Calculated properties

Formula	Symmetry	Functional	Result
MnOCl	P21/m	r2SCAN+rVV10	mass per unit volume 3.58 g/cm3; ΔE vs. competing phases 52 meV atom⁻¹; cohesive energy (E_coh) 4.36 eV/atom
CsSiN2H	C2/c	DFT (r2SCAN)	mass per unit volume 3.96 g/cm3; ΔE vs. competing phases -7 meV atom⁻¹; cohesive energy (E_coh) 4.23 eV/atom
HfSnO4	Cmmm	r2SCAN+rVV10	mass per unit volume 8.15 g/cm3; ΔE vs. competing phases 33 meV atom⁻¹; cohesive energy (E_coh) 6.47 eV/atom
K2PtF6	Pnnm	r2SCAN+rVV10	mass per unit volume 5.03 g/cm3; cohesive energy (E_coh) 3.89 eV/atom
LiMgHf2Al2	P-4m2	DFT-PBE	mass per unit volume 6.35 g/cm3; ΔE vs. competing phases 184 meV atom⁻¹; cohesive energy (E_coh) 3.90 eV/atom; electronic density of states at the Fermi level N(E_F) 0.67 per eV per atom
SrBiO2I	Cmmm	DFT (r2SCAN)	mass per unit volume 6.46 g/cm3; ΔE vs. competing phases 11 meV atom⁻¹; cohesive energy (E_coh) 4.21 eV/atom
PbGeTeO6	P312	r2SCAN+rVV10	mass per unit volume 6.85 g/cm3; ΔE vs. competing phases -16 meV atom⁻¹; cohesive energy (E_coh) 4.47 eV/atom
ThTe2I2	C2/m	vdW-DF3-opt2	mass per unit volume 6.31 g/cm3; ΔE vs. competing phases 4 meV atom⁻¹
LuCoGa5	P4/mmm	DFT (r2SCAN)	mass per unit volume 8.45 g/cm3; ΔE vs. competing phases -24 meV atom⁻¹; cohesive energy (E_coh) 3.75 eV/atom; electronic density of states at the Fermi level N(E_F) 0.25 per eV per atom
monoclinic GaAlO3	C2/m	r2SCAN+rVV10	mass per unit volume 4.83 g/cm3; cohesive energy (E_coh) 5.79 eV/atom
SrRu2Ge2	I4/mmm	DFT (r2SCAN)	mass per unit volume 7.50 g/cm3; ΔE vs. competing phases -101 meV atom⁻¹; cohesive energy (E_coh) 4.98 eV/atom; electronic density of states at the Fermi level N(E_F) 0.36 per eV per atom
TlSrOBr	P21/m	r2SCAN+rVV10	mass per unit volume 5.72 g/cm3; ΔE vs. competing phases 76 meV atom⁻¹; cohesive energy (E_coh) 4.06 eV/atom